Simulation summary

[ωB97M-V//r2SCAN+rVV10] fluorinated monoclinic ZrO₂(-111) surface at a F coverage of 18.0 nm⁻², ligand transfer F* + SiCl(CH3)3 → Cl* + SiF(CH3)3, which hands Cl to a top Zr atom (originally bonded to 5 F and 3 O), periodic surface cell, 1.33 nm² in area (remark: not checked against measurements; other bonds change too; the product has a lower form; the starting site has a lower form; the surface is metastable, as it has a lower form): net reaction energy including product desorption, relative to the separated reactants = 0.80 eV, reaction energy of the product desorption step = 1.46 eV
[optB86b-vdW on r2SCAN geometries] titanium monosilicide (space group Pnma), lanthanum diffusion by exchange with a vacancy, substituting for Si, with an Si vacancy partner, cell setting b < c < a (remark: the same calculation in r2SCAN missed its lab check): Q at fixed vacancy concentration = 0.80 eV
[optB88-vdW//rev-vdW-DF2] cyclo[C(CH₃)(O)CHCHCHCH]* → (MeCp)* + O* on the Pt(111) surface (remark: the same calculation in rev-vdW-DF2 missed its lab check): intrinsic activation energy of the surface step, from the adsorbed reactant = 0.96 eV
[transition-state theory with Eckart tunneling on ωB97M-V//ωB97X-D3(BJ)] gas-phase silylation Rh(hfac)(CO)2 + SiHCl3 → Rh(SiCl3)(CO)2 + Hhfac, Hhfac: hexafluoroacetylacetone (enol), hfac: hexafluoroacetylacetonate (remark: not checked against measurements): log₁₀ of the second-order rate constant (cm³ molecule⁻¹ s⁻¹) in the infinite-pressure limit at 100 °C = -27.0, log₁₀ of the second-order rate constant (cm³ molecule⁻¹ s⁻¹) in the infinite-pressure limit at 200 °C = -24.4, log₁₀ of the second-order rate constant (cm³ molecule⁻¹ s⁻¹) in the infinite-pressure limit at 300 °C = -22.7, log₁₀ of the second-order rate constant (cm³ molecule⁻¹ s⁻¹) in the infinite-pressure limit at 400 °C = -21.5
[r²SCAN] an O vacancy with added H and OH near the interface of SiO2 on Si(001) (model 3), 0.3 Å into the Si from interface 1 (remark: one site in one model; this method missed its lab check): silicon-hydrogen bond length, charge state 0 = 1.514 Å, Si-H stretch harmonic vibrational frequency in the 0 charge state = 2003 cm^-1, Si-H stretch wavenumber with anharmonic correction, charge 0 = 1920 cm^-1, harmonic ω(Si-D) at charge state 0 = 1441 cm^-1, ν_anh(Si-D), charge 0 = 1398 cm^-1
[RPBE//rev-vdW-DF2] the reaction Ir(CH2CHCH2)3* → Ir(CH2CHCH2)2(CH2CCH2)* + H* on Ir(111) precovered with 5.0 O per nm², 1.61 nm² cell (remark: the reactant is unbound in this method, so this means little): intrinsic activation energy of the surface step, from the adsorbed reactant = 0.50 eV
[r2SCAN with HSE06 band edges] tetragonal hafnia, rhodium substitutional on hafnium, Δμi = 0 for all elements, relative to the elemental phases (remark: not checked against measurements): defect formation energy at mid-gap = 9.80 eV, equilibrium charge state for a mid-gap Fermi level = -1 e
[r²SCAN] 4H-silicon carbide, boron-chlorine pair (B_Si–Cl_C), 4H polytype, charge +2, on the Si site with 4 C at 1.88 to 1.89 Å and the C site with 4 Si at 1.88 to 1.90 Å, atom: Cl with 3 Si at 2.24 to 2.25 Å and 1 B at 2.37 Å, part of the defect: QTAIM atomic charge of Cl in the ground state = -0.88 e
[r2SCAN-D4/SMD//B3LYP-D4] the aqueous oxidation of the Si-Ge bond of SiH3-GeH3 (a cluster model of SiGe) by H2O2 with HF, 3 further explicit waters, etchant at 1 mol/L, its parts already together, multistep oxidation (remark: this method missed its lab check; ωB97M-V's barriers for Ge and SiGe are far above those from measured etch rates): free energy of activation ΔG_act (25 °C, max. rise from reactants or any prior minimum) = 90.7 kJ mol⁻¹, per-bond log10 TST rate (rate in s⁻¹) for 1 M preassociated etchant at T = 25 °C = -3.1
[harmonic transition-state theory on rev-vdW-DF2] formation of RuCl(CO)₃* and CH₃CH(CH₂)CH₃* from Ru(CH₃CH(CH₂)CH₃)Cl(CO)₃* on RuAl(110) terminated by both Al and Ru atoms (remark: this method missed its lab check on barriers; only an estimate, as no saddle converged): log10 kb (s⁻¹ per site, unit coverages) at 300 °C = -6.0
[ωB97M-V//ωB97X-D3(BJ)] gaseous La(NH2)(NEtMe), name: amido(ethylmethylamido)lanthanum (remark: not checked against measurements): adiabatic electron affinity (AEA) = 0.61 eV
[r²SCAN] corundum (aluminum oxide), carbon-silicon pair (C_Al–Si_Al), charge -1, C1 symmetry, local vibrational mode: the 5th highest of 5, mostly of atoms other than the defect's C and Si (remark: its lab check passed, but had no case like this; may lie within the host's longitudinal optical band): harmonic vibrational frequency shift on substituting ¹³C for the defect's ¹²C = -1.2 cm^-1, isotopic shift Δν in the harmonic approximation (³⁰Si relative to ²⁸Si at the Si atom of the defect) = -1.1 cm^-1
[HISS] interstitial hydrogen near the interface between amorphous Y₂O₃ and the underlying amorphous SiO₂, 5.6 Å into the amorphous Y2O3 from interface 2, bonded to 1 O + 1 Y at charge +1, bonded to 4 Y at charge -2, Fermi level at the VBM of amorphous Y2O3, against H2 molecules (remark: one site in one model; its depth differs with its charge; not checked against measurements): formation energy (q = -1) = 3.38 eV, formation energy (q = -2) = 9.45 eV
[r2SCAN+rVV10] baddeleyite-type (P21/c) HfO₂ with Sr substituting 3.12% of the cations, dopant-compensating vacancies on 1.56% of the O sites and additional uncompensated vacancies on 1.56% of the O sites, fully relaxed Hf₃₁SrO₆₂ supercell, one special quasi-random structure: average effective coordination number of Sr = 5.1, average bond length of Sr = 2.445 Å, average effective coordination number of Hf = 6.5, average bond length of Hf = 2.123 Å, average effective coordination number of O = 3.4, average bond length of O = 2.125 Å
[r²SCAN] gallium zinc oxide (amorphous, 1 Ga per 1 Zn), O atom (bonded to 2 Ga and 1 Zn; to 2 Ga and 2 Zn without the defect; 2.52 Å from the defect) at interstitial H (charge -1; as H on metal; nearest metals Zn at 1.6 Å, Zn at 2.2 Å, Zn at 2.4 Å, Zn at 2.8 Å and Ga at 2.8 Å) (remark: not checked against measurements; a learned potential made the glass; usually not the lowest form at this charge; includes a lasting rearrangement of the glass; without the cell's charged background, about 0.2 eV higher per unit of positive charge; with the core hole its sign may differ): initial-state O 1s core-level binding energy shift relative to the O average in the defect-free film = 0.10 eV, O 1s binding energy shift without final-state effects, relative to the same atom in the absence of the defect = -0.51 eV
[TASK] an O vacancy with added N near the interface of amorphous Al2O3 on amorphous InGaZn4O7, 2.2 Å into the amorphous InGaZn4O7 from interface 1 (remark: one site in one model; one charge is only metastable; the glass itself may hold the carrier; the defect moves or rebonds away from this site; includes a wider rearrangement of the stack; the same calculation in HSE06 missed its lab check): thermodynamic transition level ε(+4/+3) relative to the valence band maximum of amorphous InGaZn₄O₇ = -0.28 eV
[HSE06] O vacancy near the amorphous Al₂O₃/β-Ga₂O₃(-201) interface, site 1.1 Å inside β-Ga₂O₃, measured from interface 1, coordinated by 3 Ga (remark: one site in one model): M_tot (spin) for charge state +2 = 0.00 Bohr magnetons, shortest Ga···Ga separation across the vacancy, charge state +2 = 4.12 Å
[r²SCAN] indium zinc oxide (amorphous, 5 In per 1 Zn), O atom (bonded to 4 In; 3.28 Å from the defect) at an O vacancy holding one H (charge +1; as H on metal; the missing O was bonded to 1 In and 2 Zn; nearest metals Zn at 1.8 Å, Zn at 1.9 Å, In at 2.0 Å, In at 3.2 Å and In at 3.7 Å) (remark: not checked against measurements; a learned potential made the glass; without the cell's charged background, about 0.2 eV higher per unit of positive charge; with the core hole its sign may differ): initial-state O 1s core-level binding energy shift relative to the O average in the defect-free film = 0.12 eV, O 1s binding energy shift without final-state effects, relative to the same atom in the absence of the defect = 0.15 eV
[r²SCAN] vacancy-compensated Gd-doped Pca2₁ Hf₀.₇₅Zr₀.₂₅O₂, Gd on 6.25% of cation sites and vacancies on 1.56% of O sites, zero external stress, one special quasi-random Hf₂₃Zr₇Gd₂O₆₃ cell, domain-wall-free switching with interchange of the spacer and polar layers (remark: not checked against measurements): energy barrier for polarization reversal = 57.6 meV per formula unit, energy of the polarization-reversed state with respect to the starting state, for a fixed dopant arrangement = 19.0 meV per formula unit, spontaneous polarization Ps (half the switched charge along c) = 46.6 μC/cm²
[r²SCAN] zincblende gallium(III) arsenide, oxygen substitutional on arsenic, total magnetic moment 1 μB for q = 0 and 0 μB for q = -1 (remark: one charge is never the lowest (negative U); such values missed their lab check): lattice relaxation energy in charge state -1, starting from the relaxed structure of charge state 0 = 0.45 eV
[r²SCAN] 4H-SiC (P63mc) with Be on 2.78% of the C sites (1.3×10²¹ cm⁻³), periodic array of neutral dopants, site beside 4 Si (quasi-cubic), at the undoped r2SCAN lattice, site symmetry 3m, no spin-orbit coupling (remark: not checked against measurements; another form is close in energy, and other methods may prefer it; one dopant per cell can't show mixed charge states): no. of free carriers per dopant (host conduction or valence band) = 0.00
[PBEsol] diffusion of the W vacancy along the (103)[010] symmetric tilt grain boundary in C11b WSi2 (remark: not checked against measurements): E_seg relative to the same defect in bulk WSi₂ (negative = bound) = -0.82 eV
[LAK on r2SCAN geometries] In-Ga-Zn oxide (amorphous, 5:1:6 metal atomic ratio), O atom (neighbours Zn at 1.97 Å (which has 4 O), Zn at 1.97 Å (4 O), Zn at 2.03 Å (5 O), In at 2.26 Å (6 O); 3.99 Å from the defect) at an O vacancy holding one H (charge -1; as H on metal; the missing O was bonded to 4 In; nearest metals In at 1.5 Å, In at 2.1 Å, In at 2.2 Å, In at 2.5 Å and Zn at 3.7 Å) (remark: such values missed their lab check; a learned potential made the glass; it may ionize in a larger cell; metals trap two of the electrons, and in HSE06 such forms are almost never as stable as charge +1; the sign means little, as η is near 1): C_Q(¹⁷O) = 1.76 MHz, EFG asymmetry parameter η = 0.99
[PBEsol on HSE06 geometries] m-HfO₂(001)/a-SiO₂ heterostructure, O vacancy (charge +2; 3.4 Å into the monoclinic HfO2 from the interface; nearest its centre are O at 0.3 Å, Hf at 2.0 Å and Hf at 2.1 Å) in a stack (remark: atoms' shifts narrowly missed their lab check; one small model of the interface; atoms move off their sites; the defect has rebonded away from its first site): initial-state contribution to the defect-induced O 1s binding-energy shift ΔEB of an individual atom 3.3 Å from the defect center (algebraically higher of 2 distinct shifts at that distance) = 0.88 eV, initial-state O 1s binding energy shift due to the defect, for a single atom 3.5 Å from the defect centre = 0.40 eV, defect-induced chemical shift of the hafnium 4f binding energy (initial state, one atom, lower-valued of 2 environments at 3.6 Å from the defect centre) = 0.36 eV, initial-state contribution to the defect-induced Hf 4f binding-energy shift ΔEB of an individual atom 3.6 Å from the defect center (algebraically higher of 2 distinct shifts at that distance) = 1.13 eV